compound & symmetry & case & method & remark & result \\
\hline
Pt & Fm-3m, cubic & substitutional Ag solute on the Pt site at a coherent (111) twin boundary & RPBE on r2SCAN geometries & not checked against measurements & segregation energy (on the site nearest the fault plane, negative if bound) -0.023 eV; segregation energy (on the lowest site near the fault, negative if bound) -0.041 eV \\
amorphous indium gallium oxide with an atomic In:Ga ratio of 1:1 & - & Ga atom (neighbours O at 1.79, 1.85 and 1.87 Å; H at 1.65 Å; nearest metal Ga at 2.83 Å; 1.65 Å from the defect) at an O vacancy holding two H (charge +2; as one H on metal and a hydroxyl; the missing O was bonded to 1 In and 2 Ga; nearest metals In at 2.0 Å, Ga at 2.2 Å, Ga at 2.2 Å, Ga at 3.2 Å and In at 3.3 Å) & r2SCAN ΔSCF & not checked against measurements; a learned potential made the glass; the structure isn't a minimum in HSE06; without the cell's charged background, about 0.2 eV higher per unit of positive charge & core-level Ga 2p binding-energy shift (relative to its element's mean in the defect-free film) 0.14 eV \\
gas-phase ligand exchange Ir(EtCp)(cod) + Al(CH3)3 → Ir(CH3)(cod) + Al(EtCp)(CH3)2 & - & cod: 1,5-cyclooctadiene & ωB97X-D3(BJ) & - & transition-state entropy at 298 K and 1 bar (relative to the separated reactants, singlet path, step 1 of 2) -209.9 J/(mol K); zero-point contribution to the transition-state enthalpy (relative to the separated reactants, singlet path, step 1 of 2) 5.6 kJ/mol \\
theta-Al$_2$O$_3$ & - & Al vacancy, charge -1, spin 1, on the Al site with 4 O at a mean 1.77 Å, about C2h symmetry, nucleus: Al with 4 O at 1.73 to 1.80 Å, 3.2 Å from the atom with the most spin, mean of 2 alike & PBEsol on HSE06 geometries & - & net spin on the atom (in its Voronoi cell) -0.001 electrons \\
H-covered Ge(110) surface, apart from the reacting sites & - & reaction CH3* + H* → CH4(g) (recombinative desorption) at two bonded surface atoms (Ge-CH3 and Sn-H), 1.36 nm² slab cell & HSE06-D3(BJ)//r2SCAN+rVV10 with a ωB97M-V cluster correction & r2SCAN+rVV10 missed its lab check on barriers; a higher saddle may lie on the way; the surface rearranged as it relaxed & activation barrier 2.43 eV; reverse barrier (from the adsorbed products) 1.88 eV \\
4H-SiC & - & Cl incorporated on the C sublattice, polytype 4H, site C_h, q = +3, N$_{def}$ = 1E20 cm^-3, carrier scattering excluded & r2SCAN + T-matrix and Boltzmann transport & this method missed its lab check on dopants that give free carriers; the defect's scattering is probably a little low & lattice thermal conductivity at 300 K (perpendicular to c) 237 W/(m K); lattice thermal conductivity at 300 K (along c) 209 W/(m K) \\
Al(N(CH$_3$)$_2$)* → Al* + N(CH$_3$)$_2$* on the Mo(111) surface & - & - & RPBE//rev-vdW-DF2 & - & activation barrier from the adsorbed reactant 0.33 eV \\
aqueous conversion of [MoO(O2)2(H2O)2] (distorted pentagonal bipyramidal, singlet, ligand bound by 4 O) to [MoO(O2)2(H2O)] (pentagonal pyramidal, singlet, ligand bound by 4 O) & - & balanced by liquid water; ligand, in any protonation state: peroxide & PBE0-D3(BJ)/SMD//B3LYP-D4 with no outer waters & not checked against measurements & standard Gibbs energy change at 25 °C -2.2 kJ/mol \\